DFT results

compound  space group  method  theoretical Eg [eV]
Al₂CaPt₃  P6/mmm  MS-PBEl  0.0
Al₂BGaN₄  I-4  PBE0  5.1